Crystal; Space group; System; Method; Remark; Net magnetic moment [μB per atom]; measured
rhombohedral Co3Ni2; R-3m, No. 166; -; DFT-r2SCAN; -; 1.39; Co0.6Ni0.4 (alloy, Fm-3m): saturation moment per atom = 1.33 μB
orthorhombic CoPd2; Cmcm, No. 63; ↑↓↑↓ spin order; DFT-PBEsol; -; 0.00; -
monoclinic V2GeO6; C2/m, No. 12; collinear AFM, moments changing sign from one (010) plane to the next; DFT-r2SCAN; -; 0.00; -
tetragonal NpNi2Pb2; I4/mmm, No. 139; -; PBEsol+SOC; -; 0.00; -
tetragonal Ni2AgCu2; I4mm, No. 107; -; SCAN+rVV10; -; 0.26; -
orthorhombic VPd3; Fmmm, No. 69; (001) plane strained biaxially by +2%; DFT-PBEsol; -; 0.00; -
Li2Gd2Fe5Cu3; Pmmm; -; PBE+U; -; 0.35; -
Sc3CoAg2; P4/mmm; +2.25% biaxial strain in the (001) plane, other dimensions held; DFT-PBEsol; -; 0.08; -
orthorhombic Co3Ga; Cmcm, No. 63; -; DFT (LDA); -; 0.88; -
Co2B; I4/mcm; -; MS-B86bl; -; 0.84; saturation moment per atom = 0.507 μB (Al2Cu type, bulk magnetic measurements)
CrAl; Fd-3m; -1.5% biaxial strain in the (110) plane; DFT-PBEsol; -; 0.00; -
cubic CrMn2Ni; Fm-3m, No. 225; -; DFT-r2SCAN; doubtful; 2.37; -
rhombohedral CrNiCo4Al2; R-3m, No. 166; -; optB88-vdW; -; 0.71; -
L12 TiCo3; Pm-3m, No. 221; (110) plane strained biaxially by +3%; MVS; doubtful; 0.70; -
MnCu5As; P4/mmm; -; r2SCAN+rVV10; -; 0.64; -
C10H14FeN4O12; P-1; at 8 GPa; DFT (LDA); -; 0.10; -
monoclinic Ca2MnS3; C2/m, No. 12; external pressure of 4 GPa; DFT-PBEsol; -; 0.00; -
tetragonal Fe3GaCd2; P4/mmm, No. 123; using the Fe3GaAl2 cell parameters; DFT-HSE06; doubtful; 1.25; -
BaNpO3; Pm-3m; -; DFT-PBEsol; -; 0.60; -
hexagonal MnFeGe; P6_3/mmc, No. 194; external pressure of 6 GPa; DFT-r2SCAN; -; 1.86; -
tetragonal PuIr2Si2; P4/nmm, No. 129; -; DFT-PBEsol; not the ground state; 1.00; -
tetragonal CsRb2MnO4; I-42m, No. 121; external pressure of 1 GPa; LAK; -; 0.25; -
trigonal Ba3FeSn2O9; P-3m1, No. 164; +1.6% strain along the [11-20] axis, no transverse cell relaxation; optPBE-vdW; -; 0.27; -
monoclinic Rb2TlTb3S6; C2/m, No. 12; -; DFT-PBEsol; -; 1.50; -